Q: What does r2SCAN meta-GGA give for CaMg$_{4}$Cu$_{2}$ in P4$_{2}$/mnm?
A: The interband ε2 (3 eV) is 4.7 and the interband ε2 (5 eV) is 2.5.

Task: estimate the r2SCAN meta-GGA result for Mg6AgGa in I4/mmm.
Answer: interband ε2 (3 eV) 3.6 and interband ε2 (5 eV) 1.0